With PBEsol+SOC, we obtain for YCuMnGe2 (I-4m2, No. 119) (uniaxially strained by -1.5% along [110]) a density of states within about 0.2 eV of the Fermi level of 0.517 states/eV per atom, a largest spin moment on one atom of 3.064 μB and a largest orbital moment on one atom, in size of 0.013 μB.

With r2SCAN-L, we obtain for ZnZrRuRh (F-43m, No. 216) a density of states within about 0.2 eV of the Fermi level of 0.693 states/eV per atom and a mean Fermi velocity of 4.217 10⁵ m/s.

Calculations on Sc2HfN (Immm, No. 71) (+2.4% (001) biaxial strain) with GGA-PBEsol yield a density of states within about 0.2 eV of the Fermi level of 0.860 states/eV per atom, a mean Fermi velocity of 2.666 10⁵ m/s, an energy relative to the unstrained cell of 17.07 meV/atom and a mean in-plane stress, positive in tension of 6.167 GPa.

With LDA, we obtain for ZrWIr6 (P-6m2, No. 187) a density of states within about 0.2 eV of the Fermi level of 0.433 states/eV per atom.